DFT results

1. Cs2NaLiTeSe in I212121, #24: B3LYP (remark: doubtful: it includes the strain energy of another functional's geometry) mixing energy relative to Cs2NaLiTe2 and Cs2NaLiSe2 in the P-4m2 structure 9.722 meV/atom
2. Cs4Na2Li2Te3Se in Fmm2, #42: HSE06 (remark: doubtful: it includes the strain energy of another functional's geometry) mixing energy relative to Cs2NaLiTe2 and Cs2NaLiSe2 in the P-4m2 structure 7.051 meV/atom